{"compound": "splitting of RhO(CH2CHCH2)* into co-products RhO* and CH2CHCH2* on the (211) face of rhodium", "method": "harmonic transition-state theory on optB88-vdW//rev-vdW-DF2", "remark": "the same calculation in rev-vdW-DF2 missed its lab check on barriers", "lg(k_fwd/s⁻¹) at 200 °C": 11.2, "lg(k_fwd/s⁻¹) at 300 °C": 11.5, "lg(k_fwd/s⁻¹) at 400 °C": 11.7, "300 °C reverse rate constant per site at unit coverages, log10(k/s⁻¹)": 6.8}
{"compound": "the reaction OH* → H* + O* on Mo(110)", "method": "harmonic transition-state theory on r2SCAN+rVV10//rev-vdW-DF2", "remark": "the same calculation in rev-vdW-DF2 missed its lab check on barriers", "lg(k_fwd/s⁻¹) at 200 °C": 7.6, "lg(k_fwd/s⁻¹) at 300 °C": 8.6, "lg(k_fwd/s⁻¹) at 400 °C": 9.3, "300 °C reverse rate constant per site at unit coverages, log10(k/s⁻¹)": -2.4}
{"compound": "the reaction CH3N(CH2)NH2* → CH3N(CH)NH2* + H* on Ru(0001)", "method": "harmonic transition-state theory on RPBE//rev-vdW-DF2", "lg(k_fwd/s⁻¹) at 200 °C": 8.2, "lg(k_fwd/s⁻¹) at 300 °C": 9.1, "lg(k_fwd/s⁻¹) at 400 °C": 9.7, "300 °C reverse rate constant per site at unit coverages, log10(k/s⁻¹)": 7.1}
{"compound": "MoN(CO)2* → MoN(CO)* + CO* on the Mo/N-terminated β-Mo2N(001) surface", "method": "harmonic transition-state theory on r2SCAN+rVV10//rev-vdW-DF2", "remark": "the same calculation in rev-vdW-DF2 missed its lab check on barriers; the barrier may be far too high, as the path may not begin at the reactant's lowest pose; the saddle is mainly another motion than the bond's breaking", "lg(k_fwd/s⁻¹) at 200 °C": 4.9, "lg(k_fwd/s⁻¹) at 300 °C": 6.2, "lg(k_fwd/s⁻¹) at 400 °C": 7.1, "300 °C reverse rate constant per site at unit coverages, log10(k/s⁻¹)": 9.0}
{"compound": "dissociation of adsorbed CHNCH into adsorbed CHNC and H on Ir(111)", "method": "harmonic transition-state theory on r2SCAN+rVV10//rev-vdW-DF2", "remark": "the same calculation in rev-vdW-DF2 missed its lab check on barriers", "lg(k_fwd/s⁻¹) at 200 °C": 7.9, "lg(k_fwd/s⁻¹) at 300 °C": 8.8, "lg(k_fwd/s⁻¹) at 400 °C": 9.5, "300 °C reverse rate constant per site at unit coverages, log10(k/s⁻¹)": 7.2}